Calculated properties

Formula  Symmetry  Method  Remark  Result
monoclinic ordered Sn0.5Ge0.5Bi2Te4  No. 12  r2SCAN+rVV10  -  hole mass (harmonic mean over directions) 0.105 m_e
rhombohedral ordered Sn0.0625Ge0.0625Si0.875  No. 146  PBE  doubtful: it includes the strain energy of another functional's geometry  energy of mixing from GeSi7 and SnSi7 in the R3 structure 2.392 meV/atom